Within DFT-r2SCAN, the (1 1 0) surface of B2 ZrIr (ZrIr-terminated, with ZrIr beneath) is found to have a γ_surf of 1.36 J m-2.
Sr5Ga6O14 (space group P21/c) was studied in DFT-r2SCAN, where its V/N equals 14.5 Å^3/atom.
Within DFT-r2SCAN, the Zn_Ga-N_P associate in 3C-GaP is found to have a lowest energy found at a separation of 4.52 Å relative to the nearest-neighbor pair (charge state -1) of 0.20 eV.
UO2(OH)2 (space group Pbca) was studied in r²SCAN+rVV10, where its energy per unit area required to peel a layer from the bulk equals 37.5 meV/Å^2, its per-atom exfoliation energy equals 93 meV atom⁻¹, its ionization potential (IP) of the isolated layer equals 7.60 eV and its monolayer electron affinity χ equals 4.64 eV.
The (1 0 1) surface of PtGe2 (space group Pnnm) (Ge-terminated, with Pt beneath) was studied in DFT-r2SCAN, where its γ_surf equals 0.96 J m-2.
Within DFT-r2SCAN, the interchange of one S atom and one Zr atom in ZrS (space group P4/nmm) (charge: 0) is found to have a swap energy ΔE_swap for two nearby atoms of 3.75 eV.
Within DFT-r2SCAN, the (0001) surface of Cr2AlC (space group R3m) (Cr-terminated, with C beneath and, on the other side, Al-terminated, with Cr beneath) is found to have an average surface energy of 2.36 J m-2 and an isotropic part of the mean tensile surface stress of 0.5 N/m.
The Mg_Hf-Ca_Hf associate in baddeleyite-type HfO2 was studied in DFT-HSE06 (remark: the host may rearrange around Ca_Hf–Mg_Hf(-2)), where its metastable trap level Et − Ev (-/2-) equals 1.28 eV, its metastable trap depth Ec − Et (-/2-) equals 4.41 eV, its metastable trap level Et − Ev (2-/3-) equals 2.19 eV and its metastable trap depth Ec − Et (2-/3-) equals 3.50 eV.
Within r²SCAN+rVV10, the (10-11) surface of gamma-In2Se3 (terminated by 0.5 Se (out of 2 Se), with Se beneath and, on the other side, terminated by 1.5 Se (out of 2 Se), with Se beneath) is found to have an average surface energy of 0.49 J m-2 and an isotropic part of the mean tensile surface stress of 0.4 N/m.
Within DFT-r2SCAN, the (0 1 0) surface of Cr2IrB2 (space group Pnnm) (B-terminated, with Ir beneath) is found to have a perpendicular relaxation of the outermost boron atoms away from the slab's central plane of -0.16 Å.
Within DFT-r2SCAN, the (2 0 -1) surface of Mn3Au11 (space group C2/m) (terminated by half a plane of Au, with Au, Au, Au and Mn beneath) is found to have a tensile surface stress τ averaged over in-plane directions of 1.3 N/m.
Within DFT-r2SCAN, a neutral V_Y center in Y5Ru2O12 (space group C2/m) (4i site at (0.31, 0, 0.67), Y-rich conditions) is found to have a defect formation energy (no ionic relaxation) of 14.66 eV and a ΔM_tot of 1 Bohr magnetons.